Calculated properties

formula  space group  method  result
CuMgSi2O6  C2/c, #15  r2SCAN meta-GGA  gap slope with pressure -15.9 meV/GPa; calculated gap slope with log volume 1.35 eV; calculated least direct gap slope with log volume 1.39 eV; log moment slope with log volume 0.01; hydrostatic bulk modulus 84.6 GPa
SrLa4Al4TiO15  Pmma  r2SCAN shifted to the HSE06 gap  onset of direct absorption at 1 per μm 4.21 eV; calculated onset above band gap 0.47 eV; onset of direct absorption at 10 per μm 5.21 eV; direct absorption at 589 nm 0.00 per μm; efficiency of an ideal solar cell 0.5 μm thick by direct absorption 0.0 %
BaMg4  I4/mmm, #139  r2SCAN meta-GGA  absorption of a small sphere in water (400 to 700 nm) 19 μm²/μm³; absorption of a small sphere in water (700 to 1350 nm) 3.6 μm²/μm³
Rb4Hf3S14  C2/c, #15  r2SCAN+rVV10  mean Bader basin volume (Rb) 27.7 Å³; mean Bader basin volume (Hf) 12.1 Å³; mean Bader basin volume (S) 28.4 Å³
VS  P6_3/mmc, #194  r2SCAN shifted to the HSE06 gap  onset of direct absorption at 1 per μm 2.84 eV; calculated onset above band gap 0.17 eV; onset of direct absorption at 10 per μm 2.97 eV; direct absorption at 589 nm 0.00 per μm; efficiency of an ideal solar cell 0.5 μm thick by direct absorption 6.3 %
Hg2Ru2O7 pyrochlore  -  r2SCAN meta-GGA  largest spin moment within a sphere 1.30 μB; best other order less best altermagnet -16 meV per magnetic atom
CaFeAl4  Pmma, #51  r2SCAN meta-GGA  states at the Fermi level per eV per atom of its element (Ca 3d) 0.20; states at the Fermi level per eV per atom of its element (Fe 3d) 0.68; states at the Fermi level per eV per atom of its element (Al 3p) 0.17
Y2Ru5InB2  P4/mbm, #127  r2SCAN meta-GGA  nearest neighbours (Ru–B) 2.21 Å; nearest neighbours (Y–B) 2.77 Å; nearest neighbours (Ru–In) 2.78 Å